Task: estimate the r²SCAN result for In4NiBa in Pmma.
Answer: Drude plasma energy ħΩ_p 3.73 eV, RMS Fermi velocity 6.24 ×10⁵ m/s, figure of merit ρ0λ 23.4 ×10⁻¹⁶ Ω m², minimum plasma frequency 3.44 eV, plasma frequency along the direction where it is highest 3.97 eV and ρ0λ along the best axis 21.7 ×10⁻¹⁶ Ω m²